compound  symmetry  system  method  computed Eg [eV]
Cr3Ta9S16 (chromium tantalum sulfide)  #164  -  hybrid DFT (HSE06)  0.00
Cu3Au-type Pt3Ge  -  -  DFT (r2SCAN)  0.00
anti-Ruddlesden-Popper Sr4Sb2O  #139  -  HSE06 with spin-orbit coupling  1.37
Be2Ga5P5Se2  Imm2  start: r²SCAN  GW (G₀W₀@r²SCAN)  2.50
intermetallic TiWFe4Al2  #160  -  hybrid DFT (HSE06)  0.00
SnGe2O6  #15  start: r²SCAN  GW (G₀W₀@r²SCAN)  5.32
La3AlO (lanthanum aluminum oxide)  #221  -  r²SCAN+rVV10  0.00
ZrSiBr2F6  #113  -  hybrid DFT (HSE06)  3.31